Calculated properties

a t-HfO2 (101) slab in vacuum (P42/nmc, 8 cation layers) (hkl in the 3.6 × 3.6 × 5.2 Å cell setting, O → 2 F substitution at a coverage of 4 per 45 Å² on each surface) was studied in PBEsol on r2SCAN+rVV10 geometries (remark: not checked against measurements), where its bulk energy of the parent phase with respect to monoclinic P21/c bulk equals 134.8 meV per cation.
Within HSE06 on r2SCAN+rVV10 geometries, a free-standing ZrO2 slab (parent phase: cubic Fm-3m, orientation: (100), cation layers: 6) (adsorbate-free, no symmetry breaking allowed) (remark: not checked against measurements) is found to have a bulk energy of the parent phase with respect to monoclinic P21/c bulk of 169.9 meV per cation.
Within r2SCAN on r2SCAN+rVV10 geometries, a t-Hf0.5Zr0.5O2 (112) slab in vacuum (P42/nmc, 8 cation layers) (Miller indices referred to a 3.6 × 3.6 × 5.2 Å cell, alternating Hf and Zr planes, 1 O replaced by NH per 37 Å² cell on each surface) (remark: not checked against measurements) is found to have a bulk energy of the parent phase with respect to monoclinic P21/c bulk of 114.1 meV per cation.